Computed values

Formula	System	Functional	Remark	Shortest distance from the molecule's O to the surface's Zr [Å]	Shortest distance from the molecule's Ru to the surface's O [Å]	Shortest distance from the molecule's O to the surface's H [Å]	Elongation of the molecule's most stretched Ru-O bond on adsorption [%]	Net Bader charge of the adsorbed molecule [e]
hydroxylated m-ZrO2(-111) slab carrying 4.5 bridging OH per nm²	RuO4 adsorbed, simulation cell cross-section 1.33 nm²	r2SCAN+rVV10	includes a rearrangement of the surface	2.18	2.12	1.83	7	-0.38